## CsRb2BaBi4O12 (P4/mmm)
r2SCAN+rVV10 results
formation energy: -1.50 eV per atom

## V2WC3 (P6_3/mmc)
DFT (r2SCAN) results
magnetic moment per atom: 0.00 Bohr magnetons per atom

## Pd4Cu4Zn (I4/mmm)
a learned potential, on a structure that the potential relaxed and DFT didn't results
MLIP-relaxed volume (no DFT relaxation): 13.19 A^3/atom
ΔE_f with both energy and relaxation from an ML potential instead of DFT: -0.222 eV per atom
MLIP energy above competing phases (MLIP-relaxed structure, no DFT relaxation): 76 meV/atom

## molybdenum sulfide selenide (MoSeS) (P-3m1)
r2SCAN+rVV10 results
mean atomic volume: 19.3 A^3/atom

## CsGa2SbTe2 (P-4m2)
hybrid DFT (HSE06) results
theoretical direct band gap: 0.97 eV
theoretical band-gap energy (incl. SOC): 0.74 eV

## trivanadium heptoxide (V3O7) (C2/c)
r2SCAN+U results
theoretical direct band gap: 0.86 eV

## LiBe3B4N (P-6m2)
DFT (r2SCAN) results
formation energy: -0.51 eV per atom

## CdAs4 (P4_12_12)
r2SCAN+rVV10 results
bulk modulus K: 54 GPa

## K6O (I4/mmm)
r2SCAN, for the best-conducting or the mean polarisation results
E_pl of the lowest plasmon mode (best-conducting or average polarization): 3.08 eV

## ordered Ga0.5Al0.5F3 (R-3)
DFT (r2SCAN) results
static dielectric constant: 5.4

## Hf4ZrN6 (Cmcm)
DFT (r2SCAN) results
bulk modulus K: 242 GPa

## FeRh15O24 (P1)
r2SCAN+U results
G: 113 GPa
Young's modulus: 295 GPa